Task: estimate the HSE06@PBE result for Na3AlCSe (space group Ima2) (-1% biaxial strain in the (001) plane).
Answer: calculated E$_g$ 1.24 eV

Task: estimate the r2SCAN result for TiNb$_2$CN$_2$ (space group P3m1, No. 156).
Answer: volume per atom 10.5 Å³/atom